## ilmenite-type BaSnO3, stress-free
LDA results
remark: not checked against measurements; the ilmenite-type cell's phonons weren't tested
energy relative to the perovskite phase: 556.6 meV per formula unit

## the reaction AlCpI2* → AlCpI* + I* on Al-terminated γ-TiAl(110)
harmonic transition-state theory on r²SCAN+rVV10//rev-vdW-DF2 results
remark: the same calculation in rev-vdW-DF2 missed its lab check on barriers; the barrier may be too low, as DFT didn't follow the whole path; the slab's lower magnetic state isn't used
log10 of the forward rate constant in s⁻¹ (200 °C): 3.4
log10 of the forward rate constant in s⁻¹ (300 °C): 5.1
log10 of the forward rate constant in s⁻¹ (400 °C): 6.2
log10 of the backward rate constant in s⁻¹ (300 °C, per site at unit coverages): 2.3
log10 of the reaction probability per collision from the gas (300 °C): 0.0

## layered hexagonal (held flat) AlN with Lu on 8.33% of the cation sites, clamped to the wurtzite phase's (0001) plane at -3% biaxial strain, one quasi-random Al44Lu4N48 cell
PBEsol results
remark: not checked against measurements
energy relative to the wurtzite film: 618.7 meV per formula unit

## monoclinic HfO2 [P21/c], Co on Hf's site, charge -2, spin 3/2, about C1 symmetry, nucleus: O with 2 Hf at 1.98 to 2.05 Å and 1 Co at 2.09 Å, 2.09 Å from the atom with the most spin
HSE06 results
isotropic ¹⁷O hyperfine coupling a: -13.1 MHz
axial ¹⁷O hyperfine coupling b (A∥ = a + 2b): -2.36 MHz
quadrupole coupling eQVzz/h of ¹⁷O: -1.28 MHz
field-gradient asymmetry η: 0.60
net spin on the atom (in its Voronoi cell): 0.030 electrons
net s spin on the atom (in its PAW sphere): 0.004 electrons

## O vacancy with added S near the amorphous Al2O3/amorphous InGaZnO4 interface, 5.1 Å deep in a-Al2O3, measured from interface 1
HSE06 results
remark: one site in one model
net spin moment (charge state +3): 1 μB
length of the S atom's shortest bond, to O (charge state +3): 1.559 Å
intrinsic atomic orbital (IAO) charge of the S atom (charge state +3): 0.61 e
largest Hirshfeld spin of one atom, on S (charge state +3): 0.61 μB

## the reaction NH2NH* → NH2N* + H* on Ir(111)
harmonic transition-state theory on rev-vdW-DF2 results
remark: this method missed its lab check on barriers
log10 of the forward rate constant in s⁻¹ (200 °C): 1.7
log10 of the forward rate constant in s⁻¹ (300 °C): 3.8
log10 of the forward rate constant in s⁻¹ (400 °C): 5.3
log10 of the backward rate constant in s⁻¹ (300 °C, per site at unit coverages): 3.0

## InGaZnO4 in the amorphous state, O atom (bonded to 1 In and 2 Ga; 2.85 Å from the defect) at an O vacancy (charge 0; the missing O was bonded to 1 In, 2 Ga and 1 Zn; nearest metals In at 1.6 Å, Zn at 2.0 Å, Ga at 2.3 Å, Ga at 2.5 Å and Ga at 2.8 Å)
r2SCAN results
remark: not checked against measurements; a learned potential made the glass; with the core hole its sign may differ
initial-state O 1s binding-energy shift (relative to its element's mean in the defect-free film): 0.50 eV
initial-state O 1s binding-energy shift (relative to the same atom without the defect): 0.27 eV

## α-quartz GeO2, O-site P
r²SCAN with HSE06 band edges results
remark: this method missed its lab check on levels
zero phonon line (hole capture at charge -1): 4.22 eV
relaxation energy (hole capture at charge -1): 1.13 eV
mean phonon energy (hole capture at charge -1): 49 meV
lower bound on the Huang Rhys factor (hole capture at charge -1): 23.4
classical barrier to nonradiative capture (hole capture at charge -1): 2.10 eV
emission width at 300 K (hole capture at charge -1): 0.64 eV

## adlayer of CoCp on Co(0001), lateral cell area: 1.33 nm²
rev-vdW-DF2 results
work function (3.0 per nm²): 4.15 eV
mean Bader charge per adsorbate (3.0 per nm²): -0.13 e
work function (4.5 per nm²): 4.03 eV
mean Bader charge per adsorbate (4.5 per nm²): -0.23 e
work function (5.3 per nm²): 4.44 eV
mean Bader charge per adsorbate (5.3 per nm²): -0.20 e

## Ru adatom on single-layer 1T-SnS2
rev-vdW-DF2 results
remark: the same calculation in r2SCAN+rVV10 missed its lab check on barriers; assumes that the spin changes freely along the path; functionals disagree on its spin
hopping diffusion barrier in the easiest direction: 2.538 eV

## lone copper adatom on otherwise adsorbate-free β-Mo2N(001)
rev-vdW-DF2 results
distance to the nearest Mo atom (at its lowest site): 2.64 Å
height above the clean surface's outermost atom (at its lowest site): 1.30 Å
Bader charge (at its lowest site): -0.29 e
magnitude of its Hirshfeld spin moment (at its lowest site): 0.00 μB

## short-circuited Al(111)/wurtzite Al0.67Sc0.33N(0001)/Al(111) capacitor, 8 cation planes thick, ordered alloy with zigzag chains of the rarer cation, fcc Al strained to fit the film, abrupt single-domain model, with 2/3 N added for each outermost cation at its top interface, at the top electrode
TASK on r²SCAN+rVV10 geometries results
remark: the same calculation in r2SCAN+rVV10 missed its lab check; an electrode reconstructed; includes any change in the interface's bonding
change in the electron barrier on polarization switching (pointing away from the electrode minus toward it): 0.03 eV